{"compound": "copper diselenide(0 0 1) surface", "space_group": "Pa3̄, cubic", "system": "9.1 Å film", "method": "PBEsol", "electronic density of states near the Fermi level (within about 0.2 eV) [states/eV per atom]": 0.665}
{"compound": "Al₂Ga₂Sr(0 1 0) surface", "space_group": "Imm2, orthorhombic", "system": "6.7 Å film", "method": "PBEsol", "electronic density of states near the Fermi level (within about 0.2 eV) [states/eV per atom]": 0.523}
{"compound": "O₄TiW(1 0 0) surface", "space_group": "I4̄m2, tetragonal", "system": "3.9 Å film", "method": "WC", "electronic density of states near the Fermi level (within about 0.2 eV) [states/eV per atom]": 0.482}
{"compound": "Ge₂NiTi(1 0 0) surface", "space_group": "Pmn2₁, orthorhombic", "system": "7.7 Å film", "method": "r2SCAN+rVV10", "electronic density of states near the Fermi level (within about 0.2 eV) [states/eV per atom]": 0.564}
{"compound": "WMoSi4", "system": "(100) film, about 8 Å thick ({001} on the underlying tetragonal axes)", "method": "WC", "electronic density of states near the Fermi level (within about 0.2 eV) [states/eV per atom]": 0.565}
{"compound": "PtSeTe(112̄0) surface", "space_group": "P3m1, trigonal", "system": "9.8 Å film", "method": "LDA", "electronic density of states near the Fermi level (within about 0.2 eV) [states/eV per atom]": 0.305}
{"compound": "L10 PdNi", "space_group": "P4/mmm", "system": "(110) surface, 11.3 Å film", "method": "PBE", "electronic density of states near the Fermi level (within about 0.2 eV) [states/eV per atom]": 1.552, "degree of spin polarisation around EF [%]": -74.85, "highest spin moment of any atom [μ_B]": 0.884}
{"compound": "AuPtTi₂(1 1 0) surface", "space_group": "P4/mmm, tetragonal", "system": "8.0 Å film", "method": "PBEsol", "electronic density of states near the Fermi level (within about 0.2 eV) [states/eV per atom]": 1.126}
{"compound": "L10 NiPt(1 1 0) surface", "space_group": "P4/mmm, tetragonal", "system": "5.7 Å film", "method": "PBEsol", "electronic density of states near the Fermi level (within about 0.2 eV) [states/eV per atom]": 2.320}
{"compound": "LaGa2", "space_group": "Imma", "system": "(001) surface, 4.2 Å film", "method": "PBEsol", "electronic density of states near the Fermi level (within about 0.2 eV) [states/eV per atom]": 1.061}
{"compound": "CoCrSi₂(0 0 1) surface", "space_group": "P2₁, monoclinic", "system": "13.6 Å film", "method": "PBEsol", "electronic density of states near the Fermi level (within about 0.2 eV) [states/eV per atom]": 0.683, "degree of spin polarisation around EF [%]": -21.33, "highest spin moment of any atom [μ_B]": 2.480}
{"compound": "TlBi2", "space_group": "P6/mmm", "system": "(11-20) surface, 14.4 Å film", "method": "PBE", "remark": "doubtful", "electronic density of states near the Fermi level (within about 0.2 eV) [states/eV per atom]": 0.438}
{"compound": "Al₂InP₃", "space_group": "P3m1, trigonal", "method": "LDA", "electronic density of states near the Fermi level (within about 0.2 eV) [states/eV per atom]": 0.371}
{"compound": "ZrTiSn2Se8", "space_group": "P2/m", "system": "sheet, 1 layer", "method": "PBE", "electronic density of states near the Fermi level (within about 0.2 eV) [states/eV per atom]": 0.223}
{"compound": "ZrN", "space_group": "P63/mmc", "system": "(10-10) surface, 8.2 Å film", "method": "PBE", "electronic density of states near the Fermi level (within about 0.2 eV) [states/eV per atom]": 0.381}
{"compound": "titanium disilicide", "system": "slab cut parallel to the (010) plane, about 8 Å thick, with Al for the outermost Si", "method": "AM05", "electronic density of states near the Fermi level (within about 0.2 eV) [states/eV per atom]": 0.681}